Calculations on C32H30O8S2 (P-1, #2) (at 2 GPa) with rVV10 yield a maximum first-shell bond length around carbon of 1.493 Å and a ΔV/V_0 of -9.475 %. With r2SCAN meta-GGA, we obtain for Si7C (Pm) (at 5 GPa) a maximum first-shell bond length around carbon of 2.054 Å and a ΔV/V_0 of -4.155 %. With r2SCAN+D3(BJ), we obtain for C6H6In2F2O4 (P-1) (at 1 GPa) a maximum first-shell bond length around carbon of 1.396 Å and a ΔV/V_0 of -4.339 %. With r2SCAN+D3(BJ), we obtain for tetrabromomethane phase II (at 4 GPa) a maximum first-shell bond length around carbon of 1.943 Å and a ΔV/V_0 of -20.45 %. With r2SCAN+D3(BJ), we obtain for C2H4Sb4 (P21/c, #14) (+1% biaxial strain in the (010) plane) a maximum first-shell bond length around carbon of 2.303 Å and a lattice strain perpendicular to the (010) planes of -0.632 %. With r2SCAN meta-GGA, we obtain for LaYFe2CSi2 (Cm, #8) (-1.2% uniaxial strain along [010]) a maximum first-shell bond length around carbon of 1.784 Å and an average strain perpendicular to the loading direction of 0.458 %. Calculations on C6H4BrNO (P21, #4) (at 2 GPa) with HSE06+D3 yield a maximum first-shell bond length around carbon of 1.414 Å and a ΔV/V_0 of -15.18 %. Calculations on C5FeO5 (C2/c) (at 1.5 GPa) with HSE06+D3 yield a maximum first-shell bond length around carbon of 1.146 Å and a ΔV/V_0 of -10.79 %. Calculations on Ti3C2N (Immm, #71) with r2SCAN meta-GGA yield a maximum first-shell bond length around carbon of 2.155 Å. Calculations on Nb8Sn3AuC4 (Imm2, #44) with r2SCAN meta-GGA yield a maximum first-shell bond length around carbon of 2.209 Å. With r2SCAN+D3(BJ), we obtain for C2As2F12N2Te4 (P21/c, #14) (at 3 GPa) a maximum first-shell bond length around carbon of 1.155 Å and a ΔV/V_0 of -12.05 %. Calculations on α-CF4 (C2/c) (at 1.5 GPa) with HSE06+D3 yield a maximum first-shell bond length around carbon of 1.325 Å and a ΔV/V_0 of -11.53 %. Calculations on HfTi3C2N2 (Pmmm, #47) (-1% biaxial strain in the (001) plane) with r2SCAN meta-GGA yield a maximum first-shell bond length around carbon of 2.230 Å and a lattice strain perpendicular to the (001) planes of 0.557 %. Calculations on C14H24Si2 (C2/m) (at 2 GPa) with HSE06+D3 yield a maximum first-shell bond length around carbon of 1.216 Å. Calculations on C16H15 (P-1, #2) with r2SCAN+D3(BJ) yield a maximum first-shell bond length around carbon of 1.499 Å. Calculations on AgNCO (P21/m, #11) (at 4.5 GPa) with r2SCAN+D3(BJ) yield a maximum first-shell bond length around carbon of 1.196 Å and a ΔV/V_0 of -11.46 %. With r2SCAN meta-GGA, we obtain for Sn3SiC (Ima2, #46) (at 4 GPa) a maximum first-shell bond length around carbon of 1.657 Å and a ΔV/V_0 of -4.518 %. Calculations on C4H12Si (Pnma) (at 2 GPa) with HSE06+D3 yield a maximum first-shell bond length around carbon of 1.090 Å and a ΔV/V_0 of -14.95 %. With HSE06+D3, we obtain for C24H16S2 (P21/c, #14) (at 2 GPa) a maximum first-shell bond length around carbon of 1.490 Å and a ΔV/V_0 of -11.12 %. Calculations on Sn4CSi3 (Amm2, #38) (+0.5% biaxial strain in the (001) plane) with r2SCAN meta-GGA yield a maximum first-shell bond length around carbon of 2.392 Å and a lattice strain perpendicular to the (001) planes of -0.449 %. Calculations on aluminium tetraoxycarbide (Cmc21, #36) with HSE06 hybrid DFT yield a maximum first-shell bond length around carbon of 1.954 Å. With r2SCAN+D3(BJ), we obtain for C8H7BrO2 (P-1, #2) (-1% biaxial strain in the (001) plane) a maximum first-shell bond length around carbon of 1.466 Å and a lattice strain perpendicular to the (001) planes of 0.954 %. With r2SCAN+D3(BJ), we obtain for C4H3N3 (Pc, #7) a maximum first-shell bond length around carbon of 1.406 Å. With r2SCAN meta-GGA, we obtain for Ge2Si11C (Imm2, #44) a maximum first-shell bond length around carbon of 2.118 Å. Calculations on C18H12Br4 (P-1, #2) (at 8 GPa) with r2SCAN+D3(BJ) yield a maximum first-shell bond length around carbon of 1.425 Å and a ΔV/V_0 of -25.48 %. With HSE06+D3, we obtain for C18H16N2O4 (P-1, #2) (-3% biaxial strain in the (100) plane) a maximum first-shell bond length around carbon of 1.474 Å. Calculations on C8H14O4 (P1, #1) (+0.5% biaxial strain in the (010) plane) with rVV10 yield a maximum first-shell bond length around carbon of 1.542 Å and a lattice strain perpendicular to the (010) planes of -0.707 %. With rVV10, we obtain for C14H6Br2O2 (P-1, #2) (at 6 GPa) a maximum first-shell bond length around carbon of 1.467 Å and a ΔV/V_0 of -17.35 %. With r2SCAN+D3(BJ), we obtain for C8H9NSe (P-1) (at 1 GPa) a maximum first-shell bond length around carbon of 1.496 Å and a ΔV/V_0 of -8.063 %. With HSE06+D3, we obtain for C18H12P4 (P-1, #2) (at 3 GPa) a maximum first-shell bond length around carbon of 1.435 Å and a ΔV/V_0 of -19.82 %. Calculations on C10H12O8 (P-1, #2) (at 1 GPa) with HSE06+D3 yield a maximum first-shell bond length around carbon of 1.498 Å and a ΔV/V_0 of -6.385 %. With r2SCAN+D3(BJ), we obtain for C8H10N2 (P21/c) (at 4 GPa) a maximum first-shell bond length around carbon of 1.154 Å and a ΔV/V_0 of -15.83 %.